Within HSE, U$_{3}$ReO$_{12}$ (Im$\bar{3}$m, #229) (ε$_{biax}$ = +1.5% in the (110) plane) is found to have a maximum spin magnetic moment on a single atom of 0.319 μ_B. Within MGGAC, Hf$_{3}$Cr$_{5}$ (Cmmm, #65) (remark: doubtful) is found to have a D(E) averaged from about 0.2 eV below to about 0.2 eV above E$_{F}$ of 0.574 states/eV per atom, a spin polarization near the Fermi level of -75.56 % and a maximum spin magnetic moment on a single atom of 3.119 μ_B.